Computed values

At the r²SCAN-L level, lead replacing tantalum (Pb$_{Ta}$) in α-Ta$_2$C (sublattice concentration 1/18) shows a density of states within about 0.4 eV of the Fermi energy of 0.282 states/eV per atom.
According to PET-OMat-S (machine-learned potential), neutral scandium on the platinum site (Sc$_{Pt}$) (next to 2 Si) in triclinic Sc$_3$Pt$_7$Si$_4$ (P$\bar{1}$, no. 2) (28-atom cell, chemical potentials of the pure elements) has a defect formation energy of 0.70 eV.
At the DFT (PBEsol) level, a tetragonal HfNbSn(100) slab (I4/mmm, no. 139) (8.0 Å slab) shows a work function of 4.39 eV.
According to r2SCAN meta-GGA, a cubic Rb$_2$RuI$_6$(111) slab (Fm$\bar{3}$m, no. 225) (19.1 Å slab) has a magnetization M of 0.22 μB/atom.
According to HSE06 hybrid DFT, the (100) surface of Fe7Ni3 (C2/m) (6.3 Å film) (remark: doubtful: it includes the strain energy of another functional's geometry) has a surface energy of 1.90 J/m².
According to HSE06 hybrid DFT, a neutral Cu vacancy in Pd5Au2Cu (Pbam) (32-atom cell, from the pure elements) (remark: doubtful: it includes the strain energy of another functional's geometry) has a defect formation energy of 1.51 eV.
According to DFT-LDA, cobalt replacing titanium (Co$_{Ti}$) in B11 TiAu (sublattice concentration 1/16) has a density of states within about 0.4 eV of the Fermi energy of 0.746 states/eV per atom.
According to SOGGA, trigonal Mg$_2$CdZnO$_4$ (P3m1, no. 156) (remark: doubtful: it includes the strain energy of another functional's geometry) has a formation energy of -1.87 eV per atom.